Simulation summary

[optB86b-vdW on r2SCAN geometries] Ti2CN (space group I41/amd), interstitial sodium, alloy with ordered site occupancies (remark: not checked against measurements): solution energy of Na relative to bulk Na = 9.72 eV